Computed values

Crystal	Functional	Remark	Result
P63/mmc NiAs(10-10) on P63/mmc GaSe(0001)	r2SCAN+rVV10	this method failed a lab check: work of separation	ideal work of separation 0.28 J/m2
film of cubic BP (110) on monoclinic Cu2GeSe3 (010)	r2SCAN+rVV10	-	ideal work of separation 1.25 J/m2; closest atomic contact across the interface 2.04 Å; interfacial dipole 0.51 eV
In (101) on an Al-terminated V2AlC (0001) substrate	r2SCAN+rVV10	-	ideal work of separation 1.70 J/m2; adhesion work (no more than twice the surface energy of the metal) 1.03 J/m2; contact angle θ 0 deg; vertical distance across the interface 2.54 Å
R-3m Ba3V2O8(01-12) on P4/nmm Bi2OS2(001)	r2SCAN+rVV10	-	ideal work of separation 0.45 J/m2; closest atomic contact across the interface 2.67 Å; interfacial dipole -0.88 eV
film of tetragonal InGaAs2 (100) [zincblende (110)] on tetragonal CdGeAs2 (110)	r2SCAN+rVV10	-	work of separation W_sep 1.44 J/m2; minimum atom–atom separation across the interface 2.42 Å; interfacial dipole 0.12 eV
film of orthorhombic PtSi (011) on bcc Mo (110)	r2SCAN+rVV10	-	ideal work of separation 3.68 J/m2; closest atomic contact across the interface 2.40 Å; contact potential difference (CPD) 0.35 eV
film of cubic Rb2PtCl6 (100) on cubic Sc2O3 (100)	r2SCAN+rVV10	-	ideal work of separation 0.74 J/m2; closest atomic contact across the interface 2.56 Å; interfacial dipole -1.13 eV
Fd-3m MgAl2O4(110) on P-4m2 AlGaAs2(112) [zincblende (110)]	r2SCAN+rVV10	-	ideal work of separation 1.39 J/m2; closest atomic contact across the interface 1.80 Å; interfacial dipole -1.37 eV